| Compound | Symmetry | Case | Theory | Surface energy [J/m^2] |
|---|---|---|---|---|
| ZrSiC2 | P63mc, #186 | (10-10) surface, 5.7 Å thin film | r2SCAN | 1.4 |